First-principles data

ilmenite-type magnesium metastannate, element: H
functional: the filling of voids (r2SCAN)
H atoms taken up per formula unit: 3